{"compound": "Ba2SrY", "space_group": "No. 65", "method": "OFR2", "DOS within ~0.2 eV of EF [states/eV per atom]": 1.383, "mean Fermi velocity ⟨vF⟩ [10⁵ m/s]": 2.127}
{"compound": "O3Sr2Zn", "space_group": "No. 44", "method": "SevenNet-l3i5+D3(BJ) (machine-learned potential)", "remark": "doubtful", "E_f [eV/atom]": -2.3}